Computed values

Compound & Space group & System & Functional & Remark & Result \\
\hline
TiI3* → TiI2* + I* on N/Ti-terminated TiN(100) & - & - & harmonic transition-state theory on r2SCAN+rVV10//rev-vdW-DF2 & the same calculation in rev-vdW-DF2 missed its lab check on barriers; the saddle has no imaginary mode on a rigid slab & log10(k_1/s⁻¹), forward step, T = 200 °C 6.2; log10(k_1/s⁻¹), forward step, T = 300 °C 7.3; log10(k_1/s⁻¹), forward step, T = 400 °C 8.1; lg(k_rev/s⁻¹) at 300 °C, site-normalised, unit coverages 11.1 \\
dissociative electron attachment to gas-phase RuF3Cl yielding Cl⁻ and RuF3 & - & - & B2GP-PLYP-D3(BJ)//ωB97X-D3(BJ) & not checked against measurements; a ground state's spin is unsure & minimum energy thermochemically required for the reaction at 0 K -1.10 eV \\
wurtzite AlN doped with 8.33% La on the cation sites & - & stress-free, Al44La4N48 SQS supercell, one configuration, monodomain & HSE & not checked against measurements & piezoelectric modulus e33 1.52 C/m2; piezoelectric modulus e31 -0.59 C/m2; piezoelectric modulus e15 -0.43 C/m2; piezoelectric modulus e31,f of a laterally clamped film -1.09 C/m2 \\
SiCl4 on the Si-terminated (10-12) surface of NbSi2 & - & - & detailed balance with unit sticking on rev-vdW-DF2 & this method missed its lab check on binding energies & log10 k_des (s⁻¹) at 200 °C 12.0; log10 k_des (s⁻¹) at 300 °C 12.5; log10 k_des (s⁻¹) at 400 °C 12.9 \\
hydroxylated α-Al2O3(0001), with 15.3 bridging OH per nm² & - & band of the bend of OH bonded to two Al (the 2nd highest in wavenumber of 3 such; 2 modes per cell) at the reacting site before the step O-H* + O-HfCl3* → (O)2HfCl2* + HCl (earlier: HfCl4 binds at O-H and loses Cl as HCl), 1.4 nm² cell & rev-vdW-DF2 & such values missed their lab check in r2SCAN+rVV10 & intensity-weighted mean harmonic frequency 838 cm^-1 \\
[VO(H3SiO4)(OH)2] dissolved in water & - & tetrahedral, singlet, ligand bound by 1 O, protonated at O ×3; ligand, in any protonation state: silicate & B3LYP-D4/C-PCM with no outer waters & - & maximum harmonic frequency ω_max 3811 cm^-1 \\
N on O's site in amorphous InGaZnO4 (cooled at 270 K/ps) & - & at an O site originally bonded to Ga at 1.84 Å, Zn at 1.98 Å, Zn at 2.15 Å, In at 2.20 Å & HSE & a learned potential made the glass; not checked against measurements, and a related check on crystals missed; one site in one model & ΔE_rxn of O vacancy filling (½N2 reference, charge 0 → -1, E_F = E_C, negative when favored) -0.15 eV; ΔE_rxn of O vacancy filling (½N2 reference, charge +2 → -1, E_F = E_C, negative when favored) -0.95 eV \\
zirconium disilicide (ZrSi2) & Cmcm, #63 & (110) slab, outer planes as cut: Si/Si/Zr/Zr at depths of 0.0/0.7/1.2/2.0 Å, axes: 3.7 × 14.8 × 3.7 Å & rev-vdW-DF2 & not checked against measurements & surface energy 2.39 J m-2 \\
clean Si(001)-2×1 & - & band of the bend of SiH bonded to C and two Si (mixed with the skeletal bend at C bonded to four Si; antisymmetric Si-C stretch of C bonded to four Si; the lower in wavenumber of 2 such; 2 modes per cell) at the reacting site after the step SiH2Cl2(g) → SiHCl2* + H* (at the two atoms of one dimer (bare Si and bare C)), 2.4 nm² cell & r2SCAN+rVV10 & the product may have lower forms; less sure, as it couples to atoms that were held & relative weight of the specified vibration in the band 43 % \\
O⁻ + Ta(OH)2⁺ ion-pair channel of gas-phase TaO(OH)2 under electron impact & - & - & ωB97M-V//ωB97X-D3(BJ) & not checked against measurements; a ground state's spin is unsure & minimum energy thermochemically required for the reaction at 0 K 13.26 eV \\
β-Si3N4(0001) with 6.0 NH2 and 6.0 NH per nm² & - & N atom (in Cl2H2NZr; bonded to 2 H and Zr) of the adsorbed product of the step N-ZrCl3* + NH3 → N-ZrCl2(NH2)* + HCl (earlier: ZrCl4 binds at N-H and loses Cl as HCl), coverage 0.67 per nm² & PBEsol ΔSCF on r2SCAN+rVV10 geometries & not checked against measurements; the product may have lower forms & N 1s core-level shift with respect to N bound to 3 H atoms in gaseous NH3 -4.56 eV \\
thermal ALD of Ru on Ru(0001) from Ru(MeCp)2, then O3, then H2 & - & doses: 10 Pa for 2 s then 100 Pa for 10 s then 100 Pa for 10 s, with 5 s purges & a mean-field microkinetic model on rev-vdW-DF2 (worse than guessing on published processes) & this model missed its lab check; the model has no sink for the precursor's carbon, so any that stays limits growth; self-limited growth & net per-cycle Ru growth at 200 °C 0.86 atoms/nm²; net per-cycle Ru growth at 300 °C 1.5 atoms/nm²; net per-cycle Ru growth at 400 °C 1.4 atoms/nm² \\